Computed values

crystal & space group & case & functional & remark & result \\
\hline
TaRhPtMn & I-4m2 & - & PBEsol & - & formation energy per atom -0.51 eV per atom \\
MgHg$_{2}$BeZn$_{2}$S$_{6}$ & Cm & - & r2SCAN & - & formation energy per atom -0.85 eV per atom \\
SnSi7 & Cm & - & PET-OMat-S (machine-learned potential) & without LO-TO splitting & highest phonon wavenumber at q = 0 (without LO–TO splitting) 494 cm^-1 \\
HfTi$_{2}$B$_{6}$ & P6/mmm & - & r2SCAN & - & DOS within ~0.2 eV of E$_{F}$ 0.131 states/eV per atom \\
SrSnSSe & Pmm2 & - & r2SCAN & - & formation energy per atom -1.41 eV per atom \\
Y3Hg2Ga & P4/mmm & - & LDA & - & formation energy per atom -0.65 eV per atom \\
HgCd$_{2}$S$_{2}$Se & R3m & constrained to the HgMg$_{2}$S$_{2}$Se lattice & HSE06 & - & theoretical bandgap energy 1.10 eV \\
ordered Mg$_{0.75}$Zn$_{0.25}$S$_{0.25}$Te$_{0.75}$ & R3m & - & B1WC & - & theoretical bandgap energy 2.28 eV \\